{"formula": "manganese tin oxide (MnSn₂O₆)", "sg": "Pbcn", "xc": "r2SCAN meta-GGA", "atomic volume [Å³/atom]": 10.9}
{"formula": "Pr₄AsSe₃", "sg": "I4/mmm", "xc": "r2SCAN+rVV10", "polarised reflectance contrast ΔR at 633 nm [points]": 6, "a* − b*": 40.8}
{"formula": "CsRb(SH)₂", "sg": "I4/m", "xc": "r2SCAN+rVV10", "atomic volume [Å³/atom]": 23.8}
{"formula": "barium squarate", "sg": "I4/mcm", "xc": "r2SCAN meta-GGA", "bulk modulus [GPa]": 53}